Simulation summary

Within PBEsol+DMFT, TiWVC3 (P3m1) ((10-10)-plane biaxial strain: +1%) is found to have a largest long-lived d-shell local moment in the paramagnetic state of 0.204 Bohr magnetons, a largest equal-time local magnetic moment of any d shell of 1.751 Bohr magnetons and a QP mass enhancement of 1.137. Within SevenNet-0 (machine-learned potential), HfPtAu2 (P4/mmm) is found to have an elastic tensor component C44 of 19.09 GPa, a Poisson's ratio (Voigt–Reuss–Hill average) of 0.424, a longitudinal sound speed in the polycrystalline material of 3.557 km s⁻¹, an isotropic aggregate V_S of 1.293 km s⁻¹ and a Debye temperature derived from elastic moduli of 168.2 K. Ga6SbAs5 (Cm) was studied in r2SCAN+rVV10 (remark: doubtful: it includes the strain energy of another functional's geometry), where its ΔE_f equals -0.24 eV/atom. Li2AgBiF6 (R3) was studied in PET-MAD-S 1.6+D3(BJ) (machine-learned potential), where its mean atomic volume equals 11.5 A^3/atom.